{"compound": "trigonal Te", "space_group": "P3_221, No. 154", "system": "uniaxial strain ε = +3.6% along [0001]", "method": "PBE+rVV10L", "lowest Γ-point phonon frequency excluding acoustic modes (imaginary reported as negative) [cm⁻¹]": 76.50}
{"compound": "MgSiN2", "space_group": "R3m", "method": "MACE-MPA-0 (machine-learned potential)", "lowest Γ-point phonon frequency excluding acoustic modes (imaginary reported as negative) [cm⁻¹]": 179.4}